{"formula": "Zn4SiTe6", "sg": "P21", "xc": "r²SCAN+rVV10", "magnetic moment [μB/atom]": 0.00}
{"formula": "ScZrN2", "sg": "R-3m", "xc": "r2SCAN meta-GGA", "G-modulus [GPa]": 174, "E-modulus [GPa]": 419}